Simulation summary

reaction Mo(NH2)Cp2* → MoCp2(NH)* + H* on Mo/N-terminated β-Mo2N(001) / harmonic transition-state theory on optB88-vdW//rev-vdW-DF2 (remark: the same calculation in rev-vdW-DF2 missed its lab check on barriers; the program warned about an electronic state) / log10 of the backward rate constant in s⁻¹ (300 °C, per site at unit coverages): 1.9
elementary step SiH4* → SiH3* + H* on O-covered Mo(110) with 10.7 preadsorbed O atoms per nm², cell cross-section 1.12 nm^2 / harmonic transition-state theory on RPBE//rev-vdW-DF2 (remark: the layer rearranges into a lower form than its reference; the layer rearranges into a higher form than its reference, and a lower one may exist; an adsorbed state may be short-lived; the layer has a lower arrangement that the search missed) / log10 of the backward rate constant in s⁻¹ (300 °C, per site at unit coverages): -0.1
I loss from cyclic CH(SiI3)CHCHCHCH* to cyclic CH(SiI2)CHCHCHCH* and adsorbed I on Si-terminated TaSi2(10-12) / harmonic transition-state theory on r2SCAN+rVV10//rev-vdW-DF2 (remark: the same calculation in rev-vdW-DF2 missed its lab check on barriers; the surface itself rearranges) / log10 of the backward rate constant in s⁻¹ (300 °C, per site at unit coverages): -10.0
the reaction O2* → 2 O* on Ru(0001) precovered with 1.9 (EtCp) per nm², 1.59 nm² cell / harmonic transition-state theory on optB88-vdW//rev-vdW-DF2 (remark: the same calculation in rev-vdW-DF2 missed its lab check on clean surfaces' barriers; no saddle, as the path falls straight to the products) / log10 of the backward rate constant in s⁻¹ (300 °C, per site at unit coverages): -16.0